Calculated properties

We ran MACE-MPA-0 (machine-learned potential) on rhombohedral cesium dibromoiodide (11-20) in R-3m (film 16.1 angstroms in thickness) and found that its E_surf is 0.08 J m⁻².
We ran MGGAC on tetragonal YAl6 in P4/nbm and found that its N(E) within ~0.4 eV of EF is 0.228 states/eV per atom.
When YAl3N4 in Pm-3m is calculated with r2SCAN, the effective mass of electrons is 0.34 m_e.
When rhombohedral Au2SnSb2 in R-3m is calculated with r2SCAN+D3(BJ), the E_f is -0.04 eV per atom.
When a neutral missing Sr atom in tetragonal SrMg2InGe in I4mm (simulation box of 25 atoms) is calculated with r2SCAN, the N(E) within ~0.4 eV of EF is 0.254 states/eV per atom.
When tetragonal CoPt2Rh12 in I4/m is calculated with r2SCAN, the E_f is -0.01 eV per atom.
When a neutral missing Pt atom in triclinic Pt4Pd5Ge4 in P-1 (simulation box of 26 atoms) is calculated with PBEsol, the N(E) within ~0.4 eV of EF is 0.354 states/eV per atom.
We ran HSE12 on orthorhombic Sr2CdSb2 (110) in Cmc21 (film 9.1 angstroms in thickness) and found that its VBM depth below vacuum is 3.49 eV.
We ran GAM on tetragonal Mg2ZnN2 (100) in I4/mmm (film 7.8 angstroms in thickness) and found that its vacuum work function is 3.52 eV.
We ran PBEsol on a neutral Au antisite on the Sn site (4-fold site) in tetragonal Sr2Au4AgSn3 in P-4m2 (30-atom cell, chemical potentials of the pure elements) and found that its ΔEf is 0.85 eV.
We ran r2SCAN on Fe substituting for Ni in Sc4IrNi2Cu in R-3m (25% Fe) and found that its lattice constant a is 4.497 angstrom, its c-axis length is 22.10 angstrom, its avg. dopant–NN distance (14 neighbors) is 2.919 angstrom and its ΔV/V (per-atom volumes) is -0.614 %.
When Au at the Pd position in orthorhombic MnFe5PtPd in Amm2 (1 out of 4) is calculated with PBEsol (remark: doubtful: it relaxed to a cell whose proportions differ from the given one's by over 8%), the ΔE_sub is 0.33 eV.